{"formula": "Ca3ZnO4", "sg": "Pm-3m", "xc": "revPBE", "hole eff. mass (directional harmonic avg.) [m_e]": 1.088}
{"formula": "AgCo₃", "sg": "Pmmm", "case": "ε_biax = +1.5% in the (001) plane", "xc": "r2SCAN meta-GGA", "magnetic moment [μB/atom]": 1.43}